First-principles data

We ran r2SCAN on a Ga atom (neighbours O at 1.91, 1.95, 2.06 and 2.06 Å; H at 1.57 Å; nearest metal Ga at 2.94 Å; 1.57 Å from the defect) at an O vacancy holding one H (charge +1; as H on metal; the missing O was bonded to 2 Ga and 1 Zn; nearest metals Ga at 1.9 Å, Zn at 2.4 Å, Ga at 2.9 Å, Ga at 3.0 Å and In at 3.5 Å) in amorphous InGaZnO4 (remark: not checked against measurements; a learned potential made the glass; without the cell's charged background, about 0.2 eV higher per unit of positive charge; with the core hole its sign may differ) and found that its initial-state Ga 1s binding-energy shift (relative to its element's mean in the defect-free film) is -0.18 eV and its initial-state Ga 1s binding-energy shift (relative to the same atom without the defect) is -0.07 eV.